Computed values

Q: What does PBEsol give for Ga2 In1 Zr1 (I-4m2, #119)?
A: The mean ρ0 × λ over crystal directions is 16.36 10⁻¹⁶ Ω m², the resistivity–mean free path product in the basal plane is 15.77 10⁻¹⁶ Ω m², the ρλ product along [001] is 17.68 10⁻¹⁶ Ω m², the Poisson's ratio (Hill) is 0.226, the speed of sound (longitudinal, polycrystalline) is 4.996 km/s and the S-wave velocity of the polycrystalline material is 2.972 km/s.

Task: estimate the PBEsol result for Cd1 Hf1 Zn1 (I4mm, #107).
Answer: mean ρ0 × λ over crystal directions 11.49 10⁻¹⁶ Ω m², resistivity–mean free path product in the basal plane 8.948 10⁻¹⁶ Ω m², ρλ product along [001] 26.67 10⁻¹⁶ Ω m², Poisson's ratio (Hill) 0.298, speed of sound (longitudinal, polycrystalline) 3.870 km/s and S-wave velocity of the polycrystalline material 2.076 km/s

Q: What does PBEsol give for Nb1 Pd1 Zn2 (P4/mmm, #123) (remark: doubtful: it relaxed to a cell whose proportions differ from the given one's by over 8%)?
A: The mean ρ0 × λ over crystal directions is 12.40 10⁻¹⁶ Ω m², the resistivity–mean free path product in the basal plane is 11.01 10⁻¹⁶ Ω m², the ρλ product along [001] is 16.61 10⁻¹⁶ Ω m², the Poisson's ratio (Hill) is 0.354, the speed of sound (longitudinal, polycrystalline) is 4.981 km/s and the S-wave velocity of the polycrystalline material is 2.369 km/s.

Task: estimate the PBEsol result for BaSrAuGa (R3m).
Answer: mean ρ0 × λ over crystal directions 35.50 10⁻¹⁶ Ω m², resistivity–mean free path product in the basal plane 33.41 10⁻¹⁶ Ω m², Poisson's ratio (Hill) 0.299, speed of sound (longitudinal, polycrystalline) 2.279 km/s, S-wave velocity of the polycrystalline material 1.219 km/s and θD^el 122.5 K

Task: estimate the PBEsol result for Ag2 Cu1 W1 (I4/mmm, #139).
Answer: mean ρ0 × λ over crystal directions 12.79 10⁻¹⁶ Ω m², resistivity–mean free path product in the basal plane 12.32 10⁻¹⁶ Ω m², ρλ product along [001] 13.86 10⁻¹⁶ Ω m² and Poisson's ratio (Hill) 0.368

Q: What does PBEsol give for Hf1 Y1 Zn2 (P4/mmm, #123)?
A: The mean ρ0 × λ over crystal directions is 17.39 10⁻¹⁶ Ω m², the resistivity–mean free path product in the basal plane is 14.38 10⁻¹⁶ Ω m², the ρλ product along [001] is 29.88 10⁻¹⁶ Ω m², the Poisson's ratio (Hill) is 0.303, the speed of sound (longitudinal, polycrystalline) is 4.158 km/s and the S-wave velocity of the polycrystalline material is 2.212 km/s.

Task: estimate the PBEsol result for Ag1 Mg1 Zn1 (I4mm, #107).
Answer: mean ρ0 × λ over crystal directions 9.966 10⁻¹⁶ Ω m², resistivity–mean free path product in the basal plane 9.123 10⁻¹⁶ Ω m² and Poisson's ratio (Hill) 0.340

Q: What does PBEsol give for ordered W0.5Mo0.5Pt (I4/mmm, #139)?
A: The mean ρ0 × λ over crystal directions is 10.34 10⁻¹⁶ Ω m², the resistivity–mean free path product in the basal plane is 11.05 10⁻¹⁶ Ω m², the ρλ product along [001] is 9.161 10⁻¹⁶ Ω m², the Poisson's ratio (Hill) is 0.280, the speed of sound (longitudinal, polycrystalline) is 5.341 km/s and the S-wave velocity of the polycrystalline material is 2.951 km/s.

Task: estimate the PBEsol result for Cu1 Pd1 Ta1 (P-6m2, #187).
Answer: mean ρ0 × λ over crystal directions 7.882 10⁻¹⁶ Ω m², resistivity–mean free path product in the basal plane 9.311 10⁻¹⁶ Ω m², ρλ product along [001] 6.030 10⁻¹⁶ Ω m², Poisson's ratio (Hill) 0.346, speed of sound (longitudinal, polycrystalline) 4.820 km/s and S-wave velocity of the polycrystalline material 2.339 km/s

Q: What does PBEsol give for Al1 Zn2 Zr1 (P4/mmm, #123)?
A: The mean ρ0 × λ over crystal directions is 10.44 10⁻¹⁶ Ω m², the resistivity–mean free path product in the basal plane is 8.432 10⁻¹⁶ Ω m², the ρλ product along [001] is 19.90 10⁻¹⁶ Ω m², the Poisson's ratio (Hill) is 0.325, the speed of sound (longitudinal, polycrystalline) is 4.945 km/s and the S-wave velocity of the polycrystalline material is 2.520 km/s.

Task: estimate the PBEsol result for Ir1 Rh1 W2 (P4/mmm, #123).
Answer: mean ρ0 × λ over crystal directions 8.207 10⁻¹⁶ Ω m², resistivity–mean free path product in the basal plane 7.238 10⁻¹⁶ Ω m², ρλ product along [001] 11.21 10⁻¹⁶ Ω m², Poisson's ratio (Hill) 0.267, speed of sound (longitudinal, polycrystalline) 5.608 km/s and S-wave velocity of the polycrystalline material 3.161 km/s

Task: estimate the PBEsol result for Ag2 Au1 Zn1 (I4/mmm, #139).
Answer: mean ρ0 × λ over crystal directions 8.822 10⁻¹⁶ Ω m², resistivity–mean free path product in the basal plane 9.106 10⁻¹⁶ Ω m², ρλ product along [001] 8.303 10⁻¹⁶ Ω m² and Poisson's ratio (Hill) 0.421